First-principles data

Zn<sub>15</sub>Hf<sub>16</sub>WO<sub>48</sub> (No. 1) was studied in r²SCAN, where its E<sub>f</sub> equals -2.8 eV atom⁻¹.

Within r2SCAN+rVV10, Sn<sub>3</sub>S (No. 25) is found to have an E<sub>f</sub> of -0.2 eV atom⁻¹.

Within r²SCAN, a neutral nitrogen vacancy defect in orthorhombic Sm3AgN (Imma) (remark: 4f moments left out) is found to have a M<sub>tot</sub>(with vacancy) − M<sub>tot</sub>(pristine) of 0.00 Bohr magnetons.

Within r2SCANh, Zn15BeTi16O48 (R3) is found to have a computed energy band gap of 4.2 eV.